With ωB97X-D3(BJ), we obtain for the gas-phase oxidative addition NbCp(CO)3 + CH3CH2I → Nb(C2H5)CpI(CO)3 a separation in the product of the carbon and iodine atoms whose bond was cleaved of 3.38 angstrom, a Mayer bond order of the broken C-I bond in the product of 0.00, a length of the newly formed Nb–C bond in the product of 2.37 angstrom, a Mayer bond index for the Nb-C bond formed in the product of 0.92, a length of the newly formed Nb–I bond in the product of 2.84 angstrom and a Mayer bond index for the Nb-I bond formed in the product of 0.98.